First-principles data

Compound  Symmetry  Case  Theory  Remark  Result
H-terminated Si(100)-(2×1), one H per dimer atom  -  etch step (*Ge)2(*GeH)SiF + HF(g) + H2O(g) → (*Ge)(*GeH)SiF2 + *GeH + H2O(g) (HF breaking the Si-Ge back bond, with H2O as the proton's relay; Ge in place of three of the site's Si neighbours), 1.18 nm² slab cell  ωB97M-V//r2SCAN+rVV10  r2SCAN+rVV10 missed its lab check on barriers; a higher saddle may lie on the way; the saddle covers only a later part of the step  ΔE‡ relative to the adsorbed state 1.26 eV; ΔE_TS (relative to the separated reactants) 0.41 eV
PhSH adsorbed on bare α-MoO3(010)  -  0.77 intact molecules per nm²  rev-vdW-DF2//r2SCAN+rVV10  not checked against measurements; the gap nearly closes, so it's sensitive to the cell and method  electronic adsorption energy ΔE_ads, exothermic negative -0.49 eV
bare (-111)-oriented monoclinic HfO₂ surface  -  ordered monolayer of the phosphonic acid C11H23O3P (R-PO(OH)2 → RPO3H* + H*, R = undec-10-enyl, H* on a surface anion)  r2SCAN+rVV10 on rev-vdW-DF2 geometries  this kind of calculation missed its lab check; at one density or more, a proton has passed between the heads, so the equation gives their average form; at one density or more, protons moved, so the layer isn't quite the equation's product  surface coverage giving the lowest energy per molecule, out of 2.29 and 4.58 2.29 molecules/nm²
SiO₂/Si(111) interface  -  Si atom (bonded to 3 O at 1.60 to 1.64 Å and 1 Si at 2.38 Å; 1.3 Å from the defect's centre; 2.2 Å into the amorphous SiO2 from the interface) at an O vacancy (charge 0; 2.2 Å into the amorphous SiO2 from the interface) in a stack  HSE06 ΔSCF  atoms' shifts narrowly missed their lab check; one small model of the interface; the frozen core made Si's shifts 12% too large in test molecules  Si 2p core-level shift relative to the same atom in the defect-free structure -0.65 eV
a-SiO₂ (4.1 OH/nm²)  -  band of the rock of CH3 bonded to N (the lower in wavenumber of 2 such; 4 modes per cell) at the reacting site after the step O-H* + Hf(NEtMe)4 → O-Hf(NEtMe)3* + HNEtMe, 1.5 nm² per periodic cell  rev-vdW-DF2  not checked against measurements; one small patch, and a learned potential made the glass; the product may have lower forms  IR intensity per cell from the dynamic dipole normal to the surface 35 km/mol
MeSH adsorbed on bare W(110)  -  0.88 intact molecules per nm²  RPBE  the same calculation in r2SCAN+rVV10 missed its lab check; at best metastable, as a reacted form is lower in r2SCAN+rVV10  electronic adsorption energy ΔE_ads, exothermic negative -0.96 eV
gas-phase reaction Ta(NtBu)(OtBu)3 → Ta(NtBu)(OtBu)2 + OtBu  -  -  PBE0-D3(BJ)  not checked against measurements  BDE at 298 K 473.5 kJ/mol; reaction entropy at 298 K and 1 bar 230 J/(mol K)
gas-phase dissociation i-C3F7⁺ → CF3CCF3 + F⁺  -  parent molecule: heptafluoroisopropyl radical  ωB97M-V//ωB97X-D3(BJ)  not checked against measurements  0 K dissociation energy 12.70 eV
bare (001) surface of C54-TiSi₂  -  F atom (bonded to W; F-W 1.90 Å) of intact adsorbed WF6, surface coverage 0.64 nm⁻²  r2SCAN ΔSCF on r2SCAN+rVV10 geometries  not checked against measurements; the thin slab distorts; the surface is metastable, as it has a lower form; at best metastable, as a reacted form is lower  F 1s XPS chemical shift referenced to F bonded to W in the free WF₆ molecule after addition of the adsorbate-free surface's work function -6.82 eV; initial-state contribution to the fluorine 1s chemical shift from fluorine bonded to tungsten in WF₆ vapour, corrected by adding the adsorbate-free substrate's work function -4.37 eV; final-state component ΔE_final of the F 1s shift from F bonded to W in WF₆ gas, after addition of the work function of the surface without adsorbate -2.45 eV
MgO  Fm-3m  Na on Mg's site, charge -1  DFT (r2SCAN)  -  Na self-force constant (same in all directions) 10.6 eV/Å²
Ru(C₂H₅)(CO)₂* → Ru(C₂H₅)(CO)* + CO* on Ru(10-11)  -  -  rev-vdW-DF2  this method puts whole depositions too far uphill  reaction energy for separately adsorbed reactants and products -0.13 eV
TiI₃⁻ formation by electron attachment to gas-phase TiI₄ with loss of a neutral iodine atom  -  -  CCSD(T)//ωB97X-D3(BJ)  not checked against measurements; a large triples correction  thermodynamic threshold energy at 0 K 0.13 eV
monoclinic (P21/c) ZrO2 with Ti on 6.25% of the cation sites  -  clamped to the polar phase's (001) plane at +3% biaxial strain, in its own lowest orientation, one quasi-random Zr30Ti2O64 cell  r2SCAN+rVV10  -  mass density ρ 5.659 g/cm3; effective polar phonon wavenumber 333 cm-1
antipolar orthorhombic Pbca HfO₂ with a cerium cation fraction of 6.25%  -  in-plane lattice fixed to the polar phase's (001) plane at -3% biaxial strain, most stable orientation of this phase, one Hf₃₀Ce₂O₆₄ special quasirandom structure  r2SCAN+rVV10  -  Bader charge of Ce (average) 2.41 e; Bader charge of Hf (average) 2.73 e; Bader charge of O (average) -1.35 e
silicon oxycarbide (amorphous, 9 at% C, 0 at% H, model formula Si₄₂C₁₀O₆₄)  -  one HF molecule, at rest in the deepest energy well of a single cell, centered 2.51 Å from the closest atom of the undisturbed matrix, with a closest contact of 1.59 Å between H and O  r2SCAN+rVV10  the glass is a bond-switching model; for the intact gas, which may also react with the glass  net AIM charge on the molecule -0.04 e; intramolecular bond length 0.965 Å; greatest distance moved by any atom of the glass 0.07 Å; deformation energy of the glass 0.10 eV
GaN(0001), with three F for every four top Ga atoms  -  etch step *GaF2 + *N + HF(g) + HF(g) → *GaF2-F + *N-H + HF(g) (HF splitting its H-F bond over GaF2 and N, with a second HF as the proton's relay), 1.05 nm² slab cell  r2SCAN+rVV10  other bonds change too; the polar slab has an unscreened field; the product isn't quite the equation's  ΔZPE of reaction (separated reactants → separated products) 0.11 eV
gas-phase reaction NHCHCHNH → NHCHCN + H2  -  -  ωB97M(2)//PBE0-D3(BJ)  not checked against measurements  Δ_rH(298 K) 67.3 kJ/mol
non-crystalline InGaZnO₄  -  Zn atom (bonded to 4 O; 2.95 Å from the defect) at interstitial H (charge -1; as a hydroxyl; nearest metals Zn at 2.4 Å, Zn at 2.5 Å, In at 2.6 Å, Zn at 3.0 Å and Ga at 3.4 Å)  LAK on r2SCAN geometries  such values missed their lab check; a learned potential made the glass; metals trap two of the electrons, and in HSE06 such forms are almost never as stable as charge +1  ⁶⁷Zn NMR quadrupolar coupling parameter C_Q 32.3 MHz
amorphous indium gallium zinc oxide with an atomic ratio of In:Ga:Zn = 5:1:3  -  Zn atom (bonded to 5 O; to 4 O without the defect; 3.66 Å from the defect) at an O vacancy holding one H (charge +1; as H on metal; the missing O was bonded to 3 In and 1 Zn; nearest metals Zn at 1.6 Å, In at 2.1 Å, In at 2.6 Å, Zn at 3.0 Å and In at 3.0 Å)  DFT (r2SCAN)  not checked against measurements; a learned potential made the glass; without the cell's charged background, about 0.2 eV higher per unit of positive charge; with the core hole its sign may differ  initial-state ΔBE(Zn 1s) vs. the Zn mean in the defect-free film 0.20 eV; initial-state Zn 1s core-level binding energy shift relative to the same atom in the defect-free structure -0.05 eV
gas-phase DEA channel Ru(allyl) + e⁻ → allyl⁻ + Ru  -  -  PBE0-D3(BJ)//ωB97X-D3(BJ)  not checked against measurements; an atom's spin-orbit lowering may be too small  thermodynamic threshold energy at 0 K 2.20 eV
amorphous In-Zn oxide (In:Zn = 1:3)  -  Zn atom (bonded to 4 O at 1.89 to 2.07 Å), defect-free, quenched sample 2  LAK on r2SCAN geometries  such values missed their lab check; a learned potential made the glass  ⁶⁷Zn NMR quadrupolar coupling parameter C_Q -18.6 MHz
Σ17 (410)[001] STGB in CsCl-type RuAl  -  -  RPBE  not checked against measurements; a lower structure may exist  specific grain boundary energy 1.313 J/m2
3C-SiC (F-43m) with B on 3.12% of the C sites (1.5×10²¹ cm⁻³)  -  periodic array of neutral dopants, at the undoped r2SCAN lattice, no spin-orbit coupling  LAK on r2SCAN geometries  not checked against measurements; its carriers are neither clearly free nor bound  CBM energy of the doped crystal relative to the pristine CBM, after alignment at the host cores 0.068 eV; Bloch spectral weight of the CB edge 99 %; CBM weight on B 0.9 %; spin splitting at the bottom of the conduction band (E_minority − E_majority) -0.001 eV
bare (111)-oriented Cu₂O surface  -  ordered monolayer of the alcohol C4H10O (R-OH → RO* + H*, R = butyl, H* on a surface anion)  rev-vdW-DF2  not checked against measurements; a non-stoichiometric surface may be more stable; a small difference, which magnifies errors; at one density or more, not every molecule is bonded to the surface; at one density or more, protons moved, so the layer isn't quite the equation's product; at one density or more, includes a rearrangement of the surface  energy change per molecule added on taking the packing density from 3.23 to 4.84 per nm² (negative if energy is released) -0.9 eV